DFT results

Measurements on KN3 (I4/mcm) find a density of 2.04 g/cm³ (293 K). tetragonal KN3 (I4/mcm) was studied in r²SCAN, where its density equals 2.06 g/cm³, its energy above competing phases equals -36 meV/atom and its cohesive energy equals 4.00 eV/atom.
Within PBEsol, Th3Ru (Cmcm) is found to have a density of 12.49 g/cm³ and a states at Fermi level of 1.08 per eV per atom.
In experiments on MnB2 (P6/mmm), the density is 5.3 g/cm³ (hexagonal, 298 K). AlB2-type MnB2 was studied in r²SCAN, where its density equals 5.38 g/cm³, its energy above competing phases equals 3 meV/atom, its cohesive energy equals 5.54 eV/atom and its states at Fermi level equals 0.08 per eV per atom.
ReNaO2F4 (P-421m) was studied in r2SCAN+rVV10 with independent particles and HSE06's gap, where its electronic permittivity by independent particles equals 2.94, its Abbe number equals 30.9, its spread of the onset of absorption between polarisations equals 0.00 eV and its absorption coefficient at 589 nm equals 0.00 per μm.
PbCdCa (P-62m) was studied in PET-OMAD, quasi-harmonic to first order (on a structure that the potential relaxed and DFT didn't), where its mean linear thermal expansion at 300 K by a learned potential equals 17.1 10⁻⁶/K, its mean Grüneisen parameter at 300 K by a learned potential equals 1.34, its thermal expansion along a at 300 K by a learned potential equals 15.4 10⁻⁶/K, its thermal expansion along b at 300 K by a learned potential equals 15.4 10⁻⁶/K and its thermal expansion along c at 300 K by a learned potential equals 20.4 10⁻⁶/K.
ZnBaO2 (P3121) was studied in HSE06, where its calculated least direct gap equals 3.99 eV, its density equals 5.79 g/cm³ and its energy above competing phases equals -16 meV/atom.
Within HSE06, NbLiOCl4 (C2) is found to have a calculated band gap of 3.78 eV.
SnTlKTe5 (I4/mcm) was studied in r2SCAN+rVV10, where its magnetic moment equals 0.00 μB per atom.